DFT results

HSE06 gives Li on Al's site next to a vacancy of N in wurtzite AlN (P63mc) (charge -2, spin 1/2, about Cs symmetry, nucleus: N with 4 Al at 1.88 to 1.90 Å, 1.9 Å from the atom with the most spin) an isotropic ¹⁴N hyperfine coupling a of 17.5 MHz, an axial ¹⁴N hyperfine coupling b (A∥ = a + 2b) of 1.50 MHz, a net spin on the atom (in its Voronoi cell) of 0.034 electrons, a net s spin on the atom (in its PAW sphere) of 0.006 electrons and a net p spin on the atom (in its PAW sphere) of 0.018 electrons.